Calculated properties

We ran r²SCAN on HfZrSn2O8 (P21, no. 4) (SL with (m, n) = (2, 2)) and found that its mean nearest-neighbour (NN) distance of hafnium for a coordination number of 6 is 2.081 angstrom and its mean nearest-neighbour (NN) distance of zirconium for a coordination number of 6 is 2.105 angstrom.
We ran GGA-PBE on CsLaHfZrO6 (Amm2, no. 38) (SL with (m, n) = (2, 2)) and found that its mean nearest-neighbour (NN) distance of hafnium for a coordination number of 6 is 2.115 angstrom.